According to HSE06 on r2SCAN geometries, an O atom (bonded to 2 In and 2 Ga; 3.45 Å from the defect) at an O vacancy (charge +2; the missing O was bonded to 3 In and 1 Zn; nearest metals In at 2.2 Å, In at 2.4 Å, Zn at 2.5 Å, In at 2.5 Å and Zn at 3.1 Å) in amorphous InGaZnO₄ (a-InGaZnO₄) (remark: such values missed their lab check; a learned potential made the glass) has an electric quadrupole coupling constant C_Q of the O-17 nucleus of -2.10 MHz.
According to LDA, polar orthorhombic (Pca21) HfO2 with Ba on 3.12% of the cation sites and compensating vacancies on 1.56% of the O sites (clamped to the polar phase's (001) plane at -3% biaxial strain, in its own lowest orientation, one quasi-random Hf31BaO63 cell) (remark: not checked against measurements) has a theoretical energy gap (counting any defect levels) of 3.99 eV.
According to r2SCAN, wurtzite ZnO doped with 25% Sr on the cation sites (0 GPa, Zn₃₆Sr₁₂O₄₈ quasirandom supercell, single configuration, one polar domain) (remark: the same calculation in r2SCAN+rVV10 missed its lab check) has a d33,f (clamped film, along c) of 9.45 pm/V.
At the r2SCAN+rVV10 level, a free-standing HfO₂ slab (parent phase: tetragonal P42/nmc, orientation: (001), cation layers: 6) (Miller indices referred to a 3.6 × 3.6 × 5.2 Å cell, 3 H₂O adsorbed per 25 Å² surface cell on each side) (remark: not checked against measurements; the film left that phase as it relaxed, and what it became depends on the search; some molecules are loosely bound and turn easily; sensitive to the arrangement of H; the k-mesh can miss a band edge) shows an ionization energy of the surface with the higher vacuum level of 6.98 eV, a depth of the valence band maximum below the lower of the two surface vacuum levels of 6.94 eV, a depth of the conduction band minimum below the higher of the two surface vacuum levels of 2.09 eV, an electron affinity of the surface with the lower vacuum level of 2.05 eV and a theoretical energy gap (counting any surface states) of 4.89 eV.
According to PBEsol, wurtzite ZnO doped with 16.7% Mg on the cation sites ((0001) thin film under -2% biaxial strain, one quasirandom Zn₄₀Mg₈O₄₈ supercell, monodomain state) (remark: the same calculation in r2SCAN+rVV10 missed its lab check) has a d33,f along the film normal of 4.29 pm/V.
According to harmonic free energies on r2SCAN+rVV10//rev-vdW-DF2, atomic nitrogen overlayer on the iridium (111) surface (cell cross-section 1.03 nm^2) (remark: rough, and ignores reactions) has a θ_eq at 200 °C and 10 Pa N₂ of 0.0 per nm², a θ_eq at 300 °C and 10 Pa N₂ of 0.0 per nm² and a θ_eq at 400 °C and 10 Pa N₂ of 0.0 per nm².
At the r2SCAN-D4/SMD//B3LYP-D4 level, the aqueous cleavage of the Si-H bond of Si(SiH3)(OH)2-H (a cluster model of silicon) by HF (3 further explicit waters, etchant at 1 mol/L, associative path) (remark: this method missed its lab check) shows a ΔG_RC relative to isolated reactants (T = 25 °C) of 8.7 kJ/mol, a ΔG at 25 °C from the separated reactants to the first transition state (Si–F bond formation with hydrogen transfer) of 46.7 kJ/mol, a free energy ΔG of the reaction intermediate referenced to infinitely separated reactants (adduct, 25 °C) of 37.8 kJ/mol, a free energy of the second transition state (Si–H bond breaking and hydrogen transfer) with respect to the isolated reactants at 25 °C of 40.6 kJ/mol and a relative Gibbs energy of the post-reaction complex (25 °C, separated reactants as zero) of -96.9 kJ/mol.
According to r2SCAN+rVV10//rev-vdW-DF2, *Al(CH₃)F → *Al(CH₃) + *F on RuAl(100) (Al-terminated) (remark: this method puts whole depositions too far uphill) has a ΔE_rxn (species adsorbed separately) of 0.94 eV.
At the rev-vdW-DF2//r2SCAN+rVV10 level, the reaction O-[C5H10F3Si]* + Ru(EtCp)2 → O-Ru(EtCp)* + [C5H10F3Si]EtCp (Ru(EtCp)2 = bis(ethylcyclopentadienyl)ruthenium) at a full inhibitor layer of (dimethylamino)dimethyl(3,3,3-trifluoropropyl)silane (bound by SiMe2(C2H4CF3)(NMe2) + H* → SiC5H10F3* + C2H7N; 0.7 per nm²) on methylated amorphous SiO2 (a model of SiOCH), with 2.8 Si-CH3 and 1.4 OH per nm² (1.45 nm² cell) (remark: not checked against measurements; a higher saddle may lie on the way; from a constrained structure, not a true saddle; one patch of a glass that a learned potential made; the slab may have a lower form) shows a transition-state energy relative to the separated reactants of 2.72 eV and an activation energy E_a referenced to the adsorbed state of 3.39 eV.
At the HSE06 level, an O-on-N antisite defect in Si₂N₂O [Cmc2₁] (charge 0, spin 1/2, about C1 symmetry, nucleus: Si with 1 O at 1.62 Å and 2 N at 1.75 Å, with the most spin) (remark: this charge is never the stable one; the isotropic part lacks core polarization) shows a ²⁹Si A-tensor principal component of least magnitude of -924 MHz, a ²⁹Si A-tensor principal component of second-largest magnitude of -925 MHz and a ²⁹Si principal hyperfine coupling constant of largest magnitude of -1105 MHz.
At the LDA on r2SCAN+rVV10 geometries level, a wurtzite GaN(0001) film sandwiched between O-terminated RuO₂(101) electrodes under short-circuit conditions (single-domain slab with 8 cation planes, rutile-structured RuO₂ strained to match it) (remark: the same calculation in r2SCAN+rVV10 missed its lab check; the electrode is strained by up to 5.2%; an electrode reconstructed; an interface reacted; includes any change in the interface's bonding) shows an n-type SBH difference between polarization states (away from minus toward the electrode) of 0.72 eV.
At the rev-vdW-DF2 level, SiHOCH(CH₃)₂ on Si-terminated C54-TiSi₂(111) shows a Bader charge on the adsorbate (net) of -0.04 e, a ΔΦ upon adsorption (1 adsorbate per 1.36 nm²) of -0.19 eV and a highest harmonic wavenumber of the adsorbate of 3022 cm-1.
According to r2SCAN, cleavage fracture on (111) planes in zinc sulfide (ZnS) [F4̄3m] (split across an interplanar gap of 2.34 Å, exposing zinc on one face and sulfur on the opposite face) has a rigid-body separation energy E_sep at a crack opening of 1.4 Å of 1.951 J m⁻², a rigid-body separation energy E_sep at a crack opening of 1.9 Å of 2.433 J m⁻², a rigid-body separation energy E_sep at a crack opening of 2.6 Å of 2.789 J m⁻² and a rigid-body separation energy E_sep at a crack opening of 3.6 Å of 3.005 J m⁻².
At the r2SCAN level, 1/2[11̄0](111) slip in indium arsenide (InAs) [F4̄3m] (shuffle set, free-electron concentration of 10×10²⁰ cm⁻³) (remark: not checked against measurements) shows a γ_usf with in-plane atomic positions held fixed and relaxation along the plane normal of 686 mJ/m², a normalised shear displacement at the peak of the γ-line, out-of-plane relaxation only of 0.5 and a peak restoring shear stress from the GSFE curve, normal-only relaxation of 5.13 GPa.
According to optB88-vdW//rev-vdW-DF2, the surface reaction (CH₃)₃CNH_ads → (CH₃)₃CN_ads + H_ads on tetragonal MoSi₂(110) terminated by both Mo and Si atoms (remark: not checked against measurements) has a ΔE_rxn (species adsorbed separately) of -0.67 eV.
According to transition-state theory on optB88-vdW//r2SCAN+rVV10 (no better than guessing on published processes), the initial uptake of bis(ethylcyclopentadienyl)ruthenium after the inhibitor (dimethylamino)trimethylsilane (100 Pa; a layer with a one-molecule gap in each cell wherever it stays) on pristine Ru(0001) compared to a-SiO₂ with a surface OH density of 4.1 per nm² (under 10 Pa of precursor) (remark: r2SCAN+rVV10 missed its lab check on sticking probabilities; first steps on ideal surfaces, not a film's selectivity; one patch of a glass that a learned potential made; the slab has a lower form; this approach missed its lab check on selectivity; uptake on Ru(0001) may be too high; uptake on SiO2 may be too high) has a log10 of the uptake rate ratio of Ru(0001) to SiO₂ at 150 °C of 24.7 and a log10 of the uptake rate ratio of Ru(0001) to SiO₂ at 250 °C of 21.4.
According to HSE06, C at an interstitial site in corundum (Al₂O₃) (charge +3, spin 1/2, about C1 symmetry, nucleus: O with 1 C at 1.36 Å and 3 Al at 1.91 to 2.17 Å, 1.36 Å from the atom with the most spin) (remark: a lower, rearranged state exists) has a N_p↑ − N_p↓ in the atom's PAW sphere of 0.054 electrons.
According to LAK ΔSCF on r2SCAN geometries, a Hf atom (bonded to 1 F at 2.02 Å and 5 O at 2.02 to 2.19 Å; bonded to the added F; 3.1 Å into the monoclinic HfO2(010) from the electrode's outer plane) at F on O's site (1.6 Å into the monoclinic HfO2(010) from the electrode's outer plane) in a stack of TiN(001)/m-HfO₂(010)/TiN(001) (+7.5 O/nm²) (remark: atoms' shifts narrowly missed their lab check; one small model of the interface; the shift's zero is unsure by a few tenths of an eV; the frozen core made Hf's shifts 21% too large in test molecules) has a Hf 4f CLS vs. the average BE 3–5.5 Å from the metal in defect-free m-HfO₂(010) of 0.24 eV.
According to transition-state theory on ωB97M-V//r2SCAN+rVV10, tricarbonyl(trimethylenemethane)ruthenium adsorbed on a full inhibitor layer of HCOOH (bound by HCOOH + NH2* → CHO2* + NH3; 4.3 per nm²), less one molecule per cell, on a-Si₃N₄ slab terminated by NH₂ (4.3 nm⁻²) and NH (4.3 nm⁻²) (in-plane cell area 1.16 nm², pressure of the gas 10 Pa) (remark: not checked against measurements; one patch of a glass that a learned potential made; the slab has a lower form; with estimated vibrations) has a log₁₀ of the equilibrium fractional surface coverage of the undissociated molecule at 250 °C, reactions excluded of -7.9.
According to HSE06 on r2SCAN geometries, an O atom (bonded to 2 In and 1 Ga; 2.38 Å from the defect) at an O vacancy (charge +2; the missing O was bonded to 3 In and 1 Zn; nearest metals Zn at 2.1 Å, In at 2.2 Å, In at 2.8 Å, In at 2.9 Å and Ga at 3.1 Å) in amorphous mixed oxide of indium, gallium and zinc in the atomic proportions 2:1:1 (remark: such values missed their lab check; a learned potential made the glass; includes a lasting rearrangement of the glass) has an electric quadrupole coupling constant C_Q of the O-17 nucleus of 5.39 MHz.
At the HSE06 on r2SCAN geometries level, 4H-SiC (P63mc) with Bi on 1.56% of the Si sites (7.6×10²⁰ cm⁻³) (periodic array of neutral dopants, site beside 4 C (quasi-cubic), at the undoped r2SCAN lattice, site symmetry 3m, no spin-orbit coupling) (remark: not checked against measurements) shows a theoretical host bandgap before doping of 3.136 eV.
According to rev-vdW-DF2, the ligand dissociation step *Al(N(CH₃)₂)3 → *Al(N(CH₃)₂)2 + *N(CH₃)₂ over the Al–Ir-terminated IrAl (110) facet (remark: this method missed its lab check) has an E_TS − E_IS, with the adsorbed reactant as initial state of 0.78 eV and a transition-state energy relative to the gas-phase reactant of -2.18 eV.
According to r2SCAN, an O vacancy near the interface of amorphous Hf0.5Zr0.5O2 on amorphous SiO2 (0.3 Å into the amorphous Hf0.5Zr0.5O2 from interface 1, total charge +1, reaction: H in the O vacancy → the vacancy + H on a nearby anion) (remark: one path at one site in one model; the end is hardly a minimum; the products have a lower arrangement; not checked against measurements) has an energy of the transition state relative to the final state of 0.03 eV and an energy of reaction (final minus initial state) of 2.14 eV.
According to HISS, O vacancy with 2 added H atoms near the amorphous Al₂O₃/amorphous InGaZnO₄ interface (1.4 Å into the a-Al₂O₃ from interface 2) (remark: one site in one model; a nearby site is lower; a lower state of another sort isn't counted; a lower structure may be missing; the passivant doesn't stay bonded at the defect; includes a wider rearrangement of the stack; an unsure charge correction; not checked against measurements) has a reaction energy of passivation with H₂ as the atomic reservoir, E_F at midgap of amorphous InGaZnO₄ (negative if exothermic) of -3.57 eV.
According to r2SCAN, vacant O site in amorphous In–Ga oxide (In:Ga = 1:1) (mean value over the sites) (remark: a learned potential made the glass; probably too shallow; leaves out levels buried in the valence band, so may be too shallow; some of its traps are shallow in r2SCAN, and may ionise in a larger cell) has an E_d − E_C (filled KS defect level), q = 0 of -0.85 eV.
At the r2SCAN+rVV10 level, Y,Ti-codoped m-ZrO₂ (P21/c), 6.25% Y and 3.12% Ti per cation site, compensating V_O on 1.56% of O sites (0 GPa, Zr₂₉Y₂TiO₆₃ quasirandom supercell, single configuration) shows a mean Born charge of yttrium of 3.99 e, a mean Born charge of zirconium of 5.28 e, a mean Born charge of titanium of 4.68 e and a mean Born charge of oxygen of -2.63 e.
According to ωB97M-V//ωB97X-D3(BJ), the gas-phase dissociative ionization e⁻ + MoCp(allyl)(CO)2 → Mo(allyl)(CO)2⁺ + Cp + 2 e⁻ (remark: not checked against measurements) has a thermodynamic threshold (T = 0 K) of 11.46 eV.
According to a mean-field microkinetic model on r2SCAN+rVV10//rev-vdW-DF2 (worse than guessing on published processes), thermal ALD of CoSi2 on Si-terminated CoSi2(111) from Co(tmeda)Cl2, then SiH3CH3 (doses: 10 Pa for 2 s then 100 Pa for 10 s, with 5 s purges, tmeda: tetramethylethylenediamine) (remark: this model missed its lab check; growth from the precursor alone may be false; the precursor already loosens a ligand as it lands; the model has no sink for the precursor's carbon, so any that stays limits growth; some by-products' volatility is assumed; saturation is unsure, as dense layers rebuild the surface; self-limited growth) has a net per-cycle Co growth at 300 °C of 0.32 atoms/nm² and a net per-cycle Si growth at 300 °C of 0.47 atoms/nm².
According to r2SCAN, an O atom (bonded to 3 In and 2 Zn; 3.43 Å from the defect) at an O vacancy holding two H (charge +2; as one H on metal and a hydroxyl; the missing O was bonded to 2 In and 2 Zn; nearest metals Zn at 2.0 Å, In at 2.1 Å, In at 2.6 Å, Zn at 3.0 Å and Zn at 3.0 Å) in amorphous InZnO_x (In/Zn = 1/2) (remark: not checked against measurements; a learned potential made the glass; without the cell's charged background, about 0.2 eV higher per unit of positive charge; with the core hole its sign may differ) has an O 1s binding energy shift without final-state effects, relative to the O average in the defect-free film of 0.36 eV and an initial-state O 1s core-level shift (CLS) from the same atom's binding energy in the pristine structure of 0.11 eV.
According to LAK on r2SCAN geometries, an O atom (of a hydroxyl; neighbours Ga at 1.96 Å (which has 5 O), In at 2.25 Å (6 O), In at 2.43 Å (5 O); H at 0.991 Å; 0.99 Å from the defect) at interstitial H (charge -1; as a hydroxyl; nearest metals Ga at 2.3 Å, In at 2.4 Å, In at 2.6 Å, Zn at 2.7 Å and In at 2.9 Å) in amorphous mixed oxide of indium, gallium and zinc in the atomic proportions 2:1:2 (remark: such values missed their lab check; a learned potential made the glass; metals trap two of the electrons, and in HSE06 such forms are almost never as stable as charge +1) has an electric quadrupole coupling constant C_Q of the O-17 nucleus of -5.18 MHz and a η_Q of 0.62.
Experimentally, SiC (P63mc) has a = 3.08 Å (4H, may contain about 1 at% Al, X-ray diffraction). At the PBEsol level, 4H-SiC [P63mc] (4H polytype) shows a unit-cell edge length a of 3.079 Å and a cell length c of 10.080 Å.
According to r2SCAN+rVV10//rev-vdW-DF2, bond scission in adsorbed C₂H₄ to give 2 CH₂* on the N/Ti-terminated surface of TiN(100) (remark: not checked against measurements) has a ΔE_rxn (species adsorbed separately) of 1.89 eV.